SrLu₂S₂H₄ (I4/mmm), +0.5% [100] uniaxial strain; r2SCAN+D3(BJ); atomic volume: 14.4 Å³ per atom
Pt9AlGa2 (P-3m1); HSE06; atomic volume: 14.8 Å³ per atom
PdSnBi₂ (Cmmm); r²SCAN; atomic volume: 27.3 Å³ per atom
PdNi₃Si₄ (Amm2), biaxially strained by +1% in the (100) plane; optPBE-vdW; atomic volume: 12.8 Å³ per atom
PdAuIn₂ (P3̄m1); PET-OMat-S (machine-learned potential); atomic volume: 22.2 Å³ per atom
Nb3W (Pm-3n); optB86b-vdW; atomic volume: 17.7 Å³ per atom
Ti₂VSi₃ (Amm2); PBEsol; atomic volume: 13.6 Å³ per atom
Na₂TaSBr₅ (I4mm); PBEsol; atomic volume: 30.0 Å³ per atom